First-principles data

PBEsol on r2SCAN geometries gives Ag diffusion by exchange with a vacancy in hafnium carbide (HfC) in #225 (replacing carbon, with a carbon-site vacancy as its partner) (remark: not checked against measurements) an E_b(solute–vacancy), with E_b > 0 for attraction of 0.17 eV.